First-principles data

r²SCAN run on a-InGaZnO4 (low density, 5.24 g/cc), Ga atom (bonded to 5 O; 3.97 Å from the defect) at an O vacancy holding one H (charge +1; as H on metal; the missing O was bonded to 2 In and 1 Ga; nearest metals In at 2.0 Å, Ga at 2.0 Å, In at 2.1 Å, Ga at 3.0 Å and In at 3.5 Å) (remark: such values missed their lab check; a learned potential made the glass) finished: ⁷¹Ga C_Q = -8.6 MHz, η (EFG) = 0.45